Simulation summary

AlCo2Sc [#51] by r2SCAN -> magnetisation 0.56 T, spin polarisation at Fermi level -44 %
RbTl2CeI8 [P-1] by r2SCAN+rVV10 -> magnetisation 0.007 T, spin polarisation at Fermi level 89 %
YCrGa5 [P4/mmm] by r2SCAN -> magnetisation 0.26 T, spin polarisation at Fermi level -17 %
Pt9Pd2Mn [#123] by r2SCAN -> magnetisation 0.33 T, spin polarisation at Fermi level 7 %